Crystal & Space group & Method & Remark & Magnetic moment [μB per atom] \\
\hline
CaIn$_7$Sn & Cm & DFT (r2SCAN) & - & 0.0 \\
BeICl & P4$_2$/nmc & r2SCAN+rVV10 & - & 0.0 \\
Y5C2I8 & C2/m & r2SCAN+rVV10 & - & 0.0 \\
Mg$_2$IrH$_3$ & I$\bar{4}$2m & DFT (PBEsol) & - & 0.0 \\
SrSmNiO$_4$ & I4mm & DFT (r2SCAN) & 4f moments left out; the magnetic order is undecided & 0.1 \\
PbLa$_2$Se$_4$ & I$\bar{4}$2d & hybrid DFT (HSE06) & - & 0.0 \\
Ga$_3$Si$_5$P$_2$ & R3m & DFT (r2SCAN) & - & 0.0 \\
Li$_2$AlF$_5$ & C2/m & DFT (r2SCAN) & - & 0.0 \\
BiCr3S6 & C2/m & r2SCAN+rVV10 & - & 0.9 \\
CdSiO3 & R-3c & hybrid DFT (HSE06) & - & 0.0 \\
BaSrPb & P2$_1$/m & r2SCAN+rVV10 & - & 0.0 \\
ScAl$_3$O$_6$ & P1 & DFT (PBEsol) & - & 0.0 \\
RaB2C2 & I4/mcm & DFT (r2SCAN) & - & 0.0 \\
Ti$_2$W$_3$Ni & P4/mmm & DFT (r2SCAN) & - & 0.0 \\
Li$_2$BC & R3m & DFT (r2SCAN) & - & 0.0 \\
SrBi$_2$Sb$_2$O$_9$ & I4/mmm & DFT (r2SCAN) & - & 0.0 \\
BaHf2SnO6 & Cm & r2SCAN+rVV10 & - & 0.0 \\
cubic perovskite SrIrO$_3$ & - & DFT (r2SCAN) & - & 0.0 \\
NiBeSi3 & P3m1 & DFT (r2SCAN) & - & 0.0 \\
Cu2ZnGeTe4 & I-4 & r2SCAN+rVV10 & - & 0.0 \\
Cu$_2$O (cuprous oxide) & Fd$\bar{3}$m & hybrid DFT (HSE06) & - & 0.0 \\
TlV$_3$O$_8$ & Pc & DFT (r2SCAN) & - & 0.0 \\
Y$_2$NbRu$_3$ & R$\bar{3}$m & DFT (r2SCAN) & the magnetic order is undecided & 0.1 \\
Cs$_2$TiH$_6$ & R32 & DFT (r2SCAN) & - & 0.0 \\